{"formula": "Ba2AuF6", "sg": "Cmce", "xc": "r²SCAN", "mean Bader basin volume (Ba) [Å³]": 24.1, "mean Bader basin volume (Au) [Å³]": 19.6, "mean Bader basin volume (F) [Å³]": 14.1}
{"formula": "BaLaAuS3", "sg": "Pnma", "xc": "r²SCAN+rVV10", "mean Bader basin volume (Ba) [Å³]": 25.2, "mean Bader basin volume (La) [Å³]": 20.9, "mean Bader basin volume (Au) [Å³]": 22.9, "mean Bader basin volume (S) [Å³]": 26.9}
{"formula": "Cs2LiRhI6", "sg": "P-3m1", "xc": "r²SCAN+rVV10", "mean Bader basin volume (Cs) [Å³]": 40.0, "mean Bader basin volume (Li) [Å³]": 3.9, "mean Bader basin volume (Rh) [Å³]": 16.4, "mean Bader basin volume (I) [Å³]": 46.0}
{"formula": "SrCaLa2Co", "sg": "P4/mmm", "xc": "r²SCAN", "mean Bader basin volume (Sr) [Å³]": 25.7, "mean Bader basin volume (Ca) [Å³]": 41.6, "mean Bader basin volume (La) [Å³]": 41.0, "mean Bader basin volume (Co) [Å³]": 31.9}